## Ga2GeO5 (P21/c)
r2SCAN+rVV10 results
magnetic moment: 0.00 Bohr magnetons per atom

## hexagonal AsKZn (P6₃/mmc, No. 194)
r²SCAN results
magnetic moment: 0.00 Bohr magnetons per atom

## tetragonal Ag₂AlInSe₄ (I4̄, No. 82)
HSE06+D3 results
magnetic moment: 0.00 Bohr magnetons per atom

## Mn4N3 (P4/mmm)
r²SCAN results
magnetic moment: 0.08 Bohr magnetons per atom

## orthorhombic Ca₂InN₄Sb (Pmn2₁, No. 31)
r²SCAN results
magnetic moment: 0.00 Bohr magnetons per atom

## trigonal CGaNbV (P3̄m1, No. 164)
r²SCAN results
magnetic moment: 0.00 Bohr magnetons per atom

## MgFe4Al (F-43m)
r²SCAN results
magnetic moment: 1.61 Bohr magnetons per atom

## rock salt PoSr
r²SCAN results
magnetic moment: 0.00 Bohr magnetons per atom

## monoclinic Ba₃O₈Ti₃ (C2/m, No. 12)
r²SCAN results
remark: the magnetic order is undecided
magnetic moment: 0.14 Bohr magnetons per atom

## hexagonal Al₃C₃Ti (P6₃/mmc, No. 194)
r²SCAN results
magnetic moment: 0.00 Bohr magnetons per atom

## SrZrNi2As2 (P63/mmc)
r2SCAN+rVV10 results
magnetic moment: 0.00 Bohr magnetons per atom

## α-O₇Sr₂V₂ (P1̄, No. 2)
r2SCAN+U results
magnetic moment: 0.00 Bohr magnetons per atom